At the LDA level, wurtzite GaN with 12.5% Sr and 12.5% Sn on the cation sublattice (stress-free, one quasi-random Ga36Sr6Sn6N48 cell) (remark: not checked against measurements; the gap is narrow, which makes responses unsure) shows a longitudinal wave velocity along the c axis at constant electric displacement of 6.84 km/s.

According to r2SCAN, wurtzite GaN with 16.7% Ca and 8.33% Ta on the cation sublattice (stress-free, one quasi-random Ga36Ca8Ta4N48 cell) (remark: not checked against measurements) has a longitudinal wave velocity along the c axis at constant electric displacement of 6.65 km/s.